Computed values

- lone Ru adatom on Ru(0001) precovered with 0.25 ML of S: transition-state theory on r2SCAN+rVV10 (remark: not checked against measurements; functionals disagree on its spin; the added element's arrangement is assumed) hopping rate per path in the easiest direction at 25 °C 97 s⁻¹, hopping rate per path in the easiest direction at 100 °C 12000 s⁻¹, hopping rate per path in the easiest direction at 250 °C 3.1e+06 s⁻¹, hopping rate per path in the easiest direction at 400 °C 6.7e+07 s⁻¹
- Ru monomer on Cu(100) with a quarter of the first-layer atoms replaced by Pt: transition-state theory on r2SCAN+rVV10 (remark: not checked against measurements; the adatom is metastable, as it's lower once it enters or rearranges the surface; the added element's arrangement is assumed) hopping rate per path in the easiest direction at 25 °C 0.36 s⁻¹, hopping rate per path in the easiest direction at 100 °C 150 s⁻¹, hopping rate per path in the easiest direction at 250 °C 140000 s⁻¹, hopping rate per path in the easiest direction at 400 °C 6.6e+06 s⁻¹